First-principles data

Within PBEsol on HSE06 geometries, Zn on Al's site next to Zr on Al's site in α-Al2O3 (space group R-3c) (charge +1, spin 1/2, about C1 symmetry, nucleus: Al with 6 O at 1.82 to 2.00 Å, 1.86 Å from the atom with the most spin) (remark: the isotropic part lacks core polarization) is found to have a ²⁷Al Fermi contact coupling A_iso of -18.1 MHz and an axial part b of the aluminum-27 hyperfine interaction (A∥ = A_iso + 2b) of 0.76 MHz. Within DFT-HSE06, the (Y_Al + Sc_Al) complex in wurtzite aluminum nitride (charge -1, spin 1/2, about C1 symmetry, nucleus: Al with 4 N at 1.87 to 1.90 Å, 5.31 Å from the atom with the most spin) (remark: the isotropic part lacks core polarization) is found to have a ²⁷Al Fermi contact coupling A_iso of 24.2 MHz and an axial part b of the aluminum-27 hyperfine interaction (A∥ = A_iso + 2b) of 1.09 MHz.